DFT results

HgKO2Rb [No. 107], uniaxial [001] strain of -1.2% by DFT-PBE => avg. transverse strain εT 0.482 %
scandium aluminate [No. 161], 2 GPa by DFT-PBEsol (remark: without LO-TO splitting) => highest phonon wavenumber at q = 0 (without LO–TO splitting) 712 cm^-1
21R-silicon carbide [No. 160], uniaxial [0001] strain of +1% by MS2 => theoretical direct gap Eg,dir 3.273 eV; vs experiment: unstrained SiC (3C, F-43m): smallest direct gap = 5.8 eV (X5v-X1c critical point transition, assigned with band calculation, reflectivity)
Li2SbNbO6 [R-3], -1% uniaxial strain along [11-20] by DFT-PBEsol => theoretical direct gap Eg,dir 3.342 eV
Au4In7Sb [No. 38], uniaxial [010] strain of -1.5% by DFT-PBEsol => volume per atom 24 Å3/atom
zinc indium sulfide [No. 82] by r²SCAN+rVV10 (remark: doubtful: it includes the strain energy of another functional's geometry) => formation energy per atom -0.9 eV atom⁻¹
SiSn [P63mc] by GW (G0W0@PBE) => theoretical direct gap Eg,dir 0.613 eV
AgAlCu [No. 156], +2.4% [0001] uniaxial strain, lateral dimensions fixed by DFT-PBEsol => mean nearest-neighbor separation 2.640 Å, d_min(Al–first shell) 2.578 Å, maximum first-shell bond length around aluminum 2.832 Å
Ca3Mn2O7 [No. 63], uniaxial [001] strain of -2.4% by DFT-PBE => electron band mass 1.01 m₀
H6MgZr [No. 166] by BLYP (remark: doubtful: it includes the strain energy of another functional's geometry) => formation energy per atom -0.1 eV atom⁻¹
Mo4S7Se [No. 8], ε_biax = -1.6% in the (100) plane by GFN1-xTB (tight binding) (remark: doubtful: it relaxed to a cell whose proportions differ from the given one's by over 8%) => volume per atom 18 Å3/atom
S4SiSn [No. 216] by DFT-PBE => volume per atom 50 Å3/atom